Simulation summary

compound  symmetry  system  functional  result
LaPdIn2Si  I4mm  +5.4% shear strain between [001] and [100]  HSE06  electronic DOS in a window of about ±0.2 eV centered on the Fermi energy 0.223 states/eV per atom
HfTaSnSe6  P3m1  -  r2SCAN+D3(BJ)  electronic DOS in a window of about ±0.2 eV centered on the Fermi energy 0.272 states/eV per atom
antiperovskite La3InN  Pm-3m  +4.5% biaxial strain in the (001) plane, other dimensions held  r2SCAN  electronic DOS in a window of about ±0.2 eV centered on the Fermi energy 0.462 states/eV per atom; strain-induced change in total energy 50.90 meV/atom; mean biaxial stress (tension positive) 6.091 GPa
Zr4CrFe3  P4/mmm  on the lattice of Ti4CrFe3  PBEsol  electronic DOS in a window of about ±0.2 eV centered on the Fermi energy 0.736 states/eV per atom
ScZrBi  I4/mmm  -4.5% biaxial strain in the (110) plane  PBEsol  electronic DOS in a window of about ±0.2 eV centered on the Fermi energy 0.950 states/eV per atom; strain-induced change in total energy 62.67 meV/atom; mean biaxial stress (tension positive) -10.34 GPa
RbAg3I6  Cmmm  -  HSE06  electronic DOS in a window of about ±0.2 eV centered on the Fermi energy 0.237 states/eV per atom
PtPd7  Cmmm  -  v2-sregTM  electronic DOS in a window of about ±0.2 eV centered on the Fermi energy 2.093 states/eV per atom
CoPSiO  Pmc21  -  PBEsol  electronic DOS in a window of about ±0.2 eV centered on the Fermi energy 0.652 states/eV per atom; electron spin polarization in an energy window around E_F -73.37 %; max. atomic spin moment m_s 1.424 μB